Computed values

Formula; Symmetry; System; Theory; Remark; Si 2p initial-state CLS (binding-energy scale, perfect-crystal reference) of one atom at a distance of 4.9 Å from the defect centre [eV]; Si 2p initial-state CLS (binding-energy scale, perfect-crystal reference) of one atom at a distance of 5.0 Å from the defect centre [eV]
diamond cubic Si; Fd-3m; Pt on Si's site next to Sb on Si's site, charge +1; r2SCAN; "such values missed their lab check; one k-point can split like atoms by about 0.3 eV; the frozen core may make Si's shifts 10 to 20% too large"; 0.26; 0.16